DFT (r2SCAN) predicts that diffusion of the pair of substitutional Cl and a vacancy on Ru sites along the Σ5 (310)[001] symmetric tilt grain boundary in CsCl-type RuAl (remark: not checked against measurements; a path might leave an antisite behind) has a migration barrier along the easiest direction, referenced to bulk of -0.65 eV and a migration barrier in the easiest direction minus the bulk's, plus the segregation energy of -3.11 eV.